DFT results

PBEsol predicts that F₃Mo₂O₁₅W₄ (P-3m1, trigonal) has a mean atomic volume of 14.2 Å³ per atom.